First-principles data

monoclinic SnZrS3Se in Cm | HSE06+D3 | mean spacing of neighbouring layers 6.147 Å
monoclinic TiHfS2Se2 in Pm | r2SCAN+D3(BJ) | mean spacing of neighbouring layers 5.988 Å
Sb2Se3 in P21/c | rVV10 | mean spacing of neighbouring layers 5.117 Å
HfSn2PtSe8 in Cm | HSE06+D3 | mean spacing of neighbouring layers 6.351 Å
monoclinic MnAsS4 in C2/m | r2SCAN+rVV10 | mean spacing of neighbouring layers 5.733 Å
NaTaOCl4 in C2/m, sheet, 2 layers | HSE06+D3 (remark: doubtful: the cells may differ in a second way, such as a distortion that only some of them made, so their differences needn't come from the stated change) | mean spacing of neighbouring layers 5.904 Å
SbSe2 in C2/m | HSE06+D3 | mean spacing of neighbouring layers 5.299 Å
monoclinic SnHf3S8 in P2/m | r2SCAN+D3(BJ) | mean spacing of neighbouring layers 5.909 Å
monoclinic InGeS3 in C2/m | r2SCAN+D3(BJ) | mean spacing of neighbouring layers 10.11 Å
CoSBr in C2/m | r2SCAN+rVV10 | mean spacing of neighbouring layers 5.802 Å
TaMo4S10 in Cm | r2SCAN+D3(BJ) | mean spacing of neighbouring layers 6.041 Å
monoclinic Pt2Se3Te in Pm | r2SCAN+D3(BJ) | mean spacing of neighbouring layers 5.213 Å